Simulation summary

| formula | system | functional | remark | core-level C 1s binding-energy shift (relative to C bonded to 3 H and C in gaseous iPrOH) [eV] |
|---|---|---|---|---|
| amorphous SiO<sub>2</sub> with 4.1 OH groups/nm² | C atom (in a molecule with no bond to the surface; bonded to 3 H and C; one of 2 alike) of intact adsorbed iPrOH, adsorption density 0.69 nm⁻² | HSE06 ΔSCF on r2SCAN+rVV10 geometries | not checked against measurements; one small patch, and a learned potential made the glass; the surface is metastable, as it has a lower form | -0.61 |